formula & space group & system & functional & remark & mean Fermi velocity [×10⁵ m/s] \\
\hline
Sc3Rh5B2 & P4/mbm & r2SCAN structure & DFT-PBEsol & - & 4.72 \\
LiCu$_2$Sn & P6$_3$/mmc, No. 194 & r2SCAN-optimized geometry & hybrid DFT (HSE06) & - & 11.8 \\
Nb$_2$CS$_2$ & R$\bar{3}$m, No. 166 & r2SCAN-optimized geometry & r2SCAN + SOC & without dispersion, so weakly bound layers or chains may lie too far apart & 5.90 \\
Y$_2$Al & Pnma, No. 62 & r2SCAN cell and atomic positions, with c > a > b & r2SCAN + SOC & - & 2.80 \\
SrCu$_4$As$_2$ & R$\bar{3}$m, No. 166 & r2SCAN-optimized geometry & DFT (r2SCAN) & - & 5.55 \\
YNiB$_4$ & I4/mmm, No. 139 & r2SCAN-optimized geometry & r2SCAN + SOC & - & 3.48 \\
Zr$_5$Sb$_3$Se & P6$_3$/mcm, No. 193 & r2SCAN-optimized geometry & LAK & - & 3.82 \\
cubic nickel diphosphide & Pa$\bar{3}$, No. 205 & r2SCAN-optimized geometry & DFT-PBEsol & it has a gap, or nearly one, in some functional, so may be no metal & 3.31 \\
L12 HfRh$_3$ & - & r2SCAN-optimized geometry & DFT (r2SCAN) & - & 5.73 \\
Ni2TaGa & Fm-3m & r2SCAN structure & DFT-PBEsol & the lattice has imaginary phonons at 295 K in one or more functionals & 4.14 \\
hcp rhenium & - & r2SCAN-optimized geometry & DFT-PBEsol & the lattice has imaginary phonons at 295 K in one or more functionals & 7.00 \\
PbNb3S6 & P63/mcm & r2SCAN structure & LAK & - & 3.63 \\
1T-tantalum carbosulfide & P$\bar{3}$m1, No. 164 & r2SCAN-optimized geometry & DFT-PBEsol & without dispersion, so weakly bound layers or chains may lie too far apart & 6.40 \\
CsCl-type LiPd & - & r2SCAN-optimized geometry & DFT (r2SCAN) & - & 10.9 \\
Ba3Rh4Ge16 & I4/mmm & r2SCAN structure & DFT (r2SCAN) & - & 4.29 \\
La$_4$B$_2$CI$_5$ & C2/m, No. 12 & r2SCAN-optimized geometry with lattice parameters b < c < a & DFT-PBEsol & without dispersion, so weakly bound layers or chains may lie too far apart & 4.85 \\
Y$_4$C$_5$ & Pbam, No. 55 & r2SCAN-relaxed structure, c < a < b & hybrid DFT (HSE06) & - & 5.72 \\
ScRuP & P$\bar{6}$2m, No. 189 & r2SCAN-optimized geometry & r2SCAN + SOC & - & 5.86 \\
silver monoxide & P4$_2$/mmc, No. 131 & r2SCAN-optimized geometry & DFT-PBEsol & - & 3.98 \\
D022 HfGa$_3$ & - & r2SCAN-optimized geometry & r2SCAN + SOC & - & 9.40 \\
Chevrel phase LiMo$_6$Se$_8$ & - & r2SCAN-optimized geometry & DFT (r2SCAN) & - & 1.70 \\
Ta$_5$As$_4$ & I4/m, No. 87 & r2SCAN-optimized geometry & hybrid DFT (HSE06) & - & 4.96 \\
antiperovskite Ni$_3$CdN & - & r2SCAN-optimized geometry & DFT (r2SCAN) & - & 3.51 \\
orthorhombic rhodium monogermanide & - & r2SCAN cell and atomic positions, with c > a > b & DFT-PBEsol & - & 4.50 \\